Formula; Space group; Functional; Remark; Calculated energy by which the lowest direct gap exceeds the band gap with the DD-RSH-CAM functional [eV]
MgSiO3; P-1; DD-RSH-CAM; -; 0.04
trigonal Tl4V2O7 (thallium pyrovanadate); P-3m1; DD-RSH-CAM with spin-orbit coupling; -; 0.02
monoclinic SrPr2Si2S8; Cc; DD-RSH-CAM; 4f levels left out; 0.01
rhombohedral InGeSe; R-3m; DD-RSH-CAM with spin-orbit coupling; -; 0.00